Simulation summary

Within MACE-MPA-0 (machine-learned potential), Hf2VRu in P4/mmm (remark: not the ground state) is found to have a volume of 17.6 Å³/atom.